Calculated properties

Formula & Functional & Remark & Result \\
\hline
film of Ni$_3$S$_2$(10$\bar{1}$1) on BaSnO$_3$(100) & r2SCAN+rVV10 & this method failed a lab check: work of separation & work per unit area to separate the interface into two free surfaces 1.27 J m-2 \\
film of PdCoO$_2$(01$\bar{1}$2) on HfB$_2$(10$\bar{1}$1) & r2SCAN+rVV10 & - & work per unit area to separate the interface into two free surfaces 2.85 J m-2; shortest film–substrate distance 1.47 angstrom; ΔΦ (PdCoO$_2$ relative to HfB$_2$) 0.630 eV \\
film of cubic ZnS(110) on AlP(110) & r2SCAN+rVV10 & - & work per unit area to separate the interface into two free surfaces 1.86 J m-2; shortest film–substrate distance 2.32 angstrom; interface dipole Δ -0.149 eV \\
Pm-3m ScPd3(100) on P-3m1 SrZn2P2(10-11) & r2SCAN+rVV10 & this method failed a lab check: work of separation & work per unit area to separate the interface into two free surfaces 1.77 J m-2 \\
Fm-3m Ar(100) on R-3m B6O(01-12) & r2SCAN+rVV10 & - & work per unit area to separate the interface into two free surfaces 0.129 J m-2; shortest film–substrate distance 3.55 angstrom; interface dipole Δ -0.100 eV \\
film of Ag(111) on Au(111) & r2SCAN+rVV10 & - & work per unit area to separate the interface into two free surfaces 2.48 J m-2; shortest film–substrate distance 2.89 angstrom; ΔΦ (Ag relative to Au) -0.795 eV \\
film of HfRu(111) on CdF$_2$(111) & r2SCAN+rVV10 & this method failed a lab check: work of separation & work per unit area to separate the interface into two free surfaces 1.98 J m-2 \\
Fm-3m Ag(111) on Fd-3m YIr2(111) & r2SCAN+rVV10 & - & work per unit area to separate the interface into two free surfaces 2.51 J m-2; shortest film–substrate distance 2.62 angstrom; ΔΦ (Ag relative to YIr$_2$) 0.921 eV \\
film of GaAs(110) on CdTe(110) & r2SCAN+rVV10 & - & work per unit area to separate the interface into two free surfaces 0.401 J m-2; shortest film–substrate distance 2.54 angstrom; interface dipole Δ 0.176 eV \\
film of Pr$_2$O$_2$S(01$\bar{1}$1) on PbBr$_2$(101) & r2SCAN+rVV10 & - & work per unit area to separate the interface into two free surfaces 0.459 J m-2; shortest film–substrate distance 2.31 angstrom; interface dipole Δ -0.587 eV \\
film of LiF(100) on Al$_4$C$_3$(0001) & r2SCAN+rVV10 & - & work per unit area to separate the interface into two free surfaces 0.569 J m-2; shortest film–substrate distance 2.06 angstrom; interface dipole Δ -1.20 eV \\
Fm-3m Li2O(111) on Pnma SnSe(100) & r2SCAN+rVV10 & - & work per unit area to separate the interface into two free surfaces 0.355 J m-2; shortest film–substrate distance 2.89 angstrom; interface dipole Δ -0.516 eV \\